Simulation summary

With PBE0, we obtain for Ba2SrF6 [Immm] a computed direct band gap of 9.522 eV. With HSE06 hybrid DFT, we obtain for ZrAuGa [F-43m, cubic] a computed direct band gap of 1.014 eV. With DD-RSH-CAM, we obtain for Al3AsSb2 [I-4m2] a computed direct band gap of 1.527 eV. With HSE06 hybrid DFT, we obtain for AlBAs2 [P-4m2, tetragonal] a computed direct band gap of 1.468 eV.